GaSiS (R-3m); a calculation of effective masses (r2SCAN on HSE06's structure, without spin-orbit coupling); direction-averaged effective mass of electrons or holes, whichever is heavier (r2SCAN) 0.48 m_e
orthorhombic Sr2TaO3N (Immm, no. 71); a calculation of effective masses (r2SCAN on HSE06's structure, without spin-orbit coupling); direction-averaged effective mass of electrons or holes, whichever is heavier (r2SCAN) 0.40 m_e